Q: What does HSE06 hybrid DFT give for the (101̄0) face of YRuCo₂Ga₄ (space group No. 166) (slab thickness = 4.7 Å) (remark: doubtful: it includes the strain energy of another functional's geometry)?
A: The γ_surf is 1.22 J/m2.

Task: estimate the r2SCAN meta-GGA result for the (100) face of Hf₃CSb (space group No. 63) (slab thickness = 7.0 Å).
Answer: E_vac − E_F 3.32 eV

Q: What does r2SCAN meta-GGA give for the (110) face of Gd₂AgZn (space group No. 123) (slab thickness = 7.6 Å)?
A: The E_vac − E_F is 3.40 eV.

Task: estimate the r2SCAN meta-GGA result for Hg₈Se₃STe₄ (space group No. 5).
Answer: mean atomic volume 32.0 Å^3/atom